We ran r2SCAN+rVV10 with HSE06 band edges on ZrS2/PtTeS bilayer and found that its ΔE_c (ZrS2 relative to PtTeS) is 0.254 eV.